DFT results

1. orthorhombic Al2 Cu1 Mo1 (Pmmm), on the lattice of MoPt2Cu: DFT-PBEsol average DOS within approximately ±0.2 eV of the Fermi level 0.629 states/eV per atom, mean Fermi velocity ⟨vF⟩ 4.428 10⁵ m/s, Drude ħω_p (rms average over x, y and z) 5.688 eV, (ρλ)_avg over directions 8.529 10⁻¹⁶ Ω m²
2. Ti2MoAl (P42/mmc): HSEsol average DOS within approximately ±0.2 eV of the Fermi level 1.052 states/eV per atom